DFT results

Compound	Case	Theory	Remark	Preferred charge state in the p-type limit (Fermi level at the InAs VBM) [e]	Equilibrium charge state with EF at the conduction band edge of InAs [e]
As-vacancy defect close to the HfO2-on-InAs(001) interface (InAs termination: In)	8.1 Å into the InAs from interface 1, the upper cation-terminated (001) face of InAs against HfO2, site bonded to 4 In	HISS	one site in one model; shallow levels aren't counted	3	1